Simulation summary

formula	symmetry	method	result
C2N3Sc8	C2/m	DFT (r2SCAN)	shear modulus 89.3 GPa; Young's modulus 216 GPa; Poisson ratio 0.21; density 3.61 g/cm³; hydrostatic bulk modulus 124 GPa; universal anisotropy index 0.23
Co6MgO16Zn4	Cm	r2SCAN+U	magnetisation 0.18 T
CuRu4Y5	P4/mmm	DFT (r2SCAN)	volume 19.8 Å³ per atom
zinc metaphosphate (ZnP2O6)	Cc	DFT (r2SCAN)	nearest neighbours (P–O) 1.48 Å; nearest neighbours (Zn–O) 1.91 Å
SrRh6Ge4	P-6m2	DFT (r2SCAN)	states at the Fermi level 0.38 per eV per atom
In3Bi	P4/mmm	r2SCAN+rVV10	mean Bader charge (In) 0.10 e; mean Bader charge (Bi) -0.30 e
InLa3MnS7	P6_3	DFT (r2SCAN)	gap slope with pressure -10.8 meV/GPa; computed gap slope with log volume 0.57 eV; computed least direct gap slope with log volume 0.49 eV; log moment slope with log volume 0.15; hydrostatic bulk modulus 53.0 GPa
AlPSe4	P-42c	r2SCAN+rVV10	gap slope with pressure -186 meV/GPa; computed gap slope with log volume 3.21 eV; computed least direct gap slope with log volume 4.97 eV; hydrostatic bulk modulus 17.2 GPa
Ta2TeO8	C2/m	DFT (r2SCAN)	energy of formation -2.22 eV per atom
K4ReO4	C2/m	r2SCAN shifted to the HSE06 gap	computed onset above band gap 0.10 eV; onset of direct absorption at 10 per μm 4.91 eV; direct absorption at 589 nm 0.11 per μm; efficiency of an ideal solar cell 0.5 μm thick by direct absorption 13.0 %
Mg(IO3)2·4H2O	P2_1/c	r2SCAN+SOC	valence spin splitting 0.00 meV; valence spin splitting coefficient α 0.00 eV Å; conduction spin splitting 0.00 meV; conduction spin splitting coefficient α 0.00 eV Å
Zr3SeCl7	P3m1	hybrid DFT (HSE06)	computed band gap 1.25 eV
C16H32O4	P-1	r2SCAN+rVV10	electron mass (at 12° from [1−1−1]) 39 m_e
Cu2F6KTl	I422	r2SCAN+U	energy of formation -2.17 eV per atom
Bi2InK3S6	C2/m	r2SCAN+rVV10 shifted to the HSE06 gap	computed onset above band gap 0.52 eV; onset of direct absorption at 10 per μm 3.19 eV; direct absorption at 589 nm 0.00 per μm; efficiency of an ideal solar cell 0.5 μm thick by direct absorption 4.1 %
KCaReH9	Pnma	DFT (r2SCAN)	mean Bader charge (K) 0.81 e; mean Bader charge (Ca) 1.48 e; mean Bader charge (Re) 1.11 e; mean Bader charge (H) -0.38 e